Crystal	Symmetry	System	Functional	Remark	Net magnetic moment [μB per atom]
Fe4Ni5	I4/mmm, tetragonal	(100)-oriented surface, 3.8 Å thick layer	HSE06 hybrid DFT	-	1.84
Co2Pt	-	slab model of the (001) surface, thickness ~11 Å, Rh replacing the outermost Co atoms	WC	-	1.15
Rh2Pd13	P-1, triclinic	-	r2SCAN meta-GGA	doubtful	0.56
Co4Ni5	I4/mmm, tetragonal	(100)-oriented surface, 14.7 Å thick layer	HSE06 hybrid DFT	-	1.37
Na5RuO4	C2/m, monoclinic	-	DFT (PBEsol)	-	0.30
Ti6In2N	-	slab model of the (111) surface, thickness ≈ 10 Å, indices referred to the ordered cell, Sc substituted for the outermost In	r2SCAN meta-GGA	-	0.56
MnPtCuAl	-	slab model of the (110) surface, thickness ~11 Å, Ga replacing the outermost Al atoms	r2SCAN meta-GGA	-	1.06
L12 CrPt3	Pm-3m, cubic	(311)-oriented surface, 5.8 Å thick layer	HSE06 hybrid DFT	-	0.84